DFT results

formula & space group & functional & result \\
\hline
CdZn4S4Se & R3m & DFT (PBEsol) & m$_{h}$* (harmonic average over directions) 0.397 mₑ; G$_{VRH}$ 28.17 GPa; Young's modulus E in the Hill approximation 74.58 GPa; C$_{11}$ 108.4 GPa; C$_{12}$ 52.74 GPa \\
K2PdSe2 & Immm & GW (G₀W₀@r2SCAN) & calculated minimum direct band gap 2.634 eV \\
In$_{4}$SbP$_{3}$ & P$\bar{4}$3m, #215 & DFT (PBEsol) & average volume per atom 27.5 Å³ per atom \\
SnGeS$_{4}$ & Cmmm, #65 & DFT-LDA & heat of formation -0.23 eV/atom \\